| formula | space group | functional | average volume per atom [Å³ per atom] |
|---|---|---|---|
| PdCuSn | I4/mmm | PET-MAD-S 1.6 (machine-learned potential) | 17 |
| MgLa2ZrO6 | P21/c | HSE | 13 |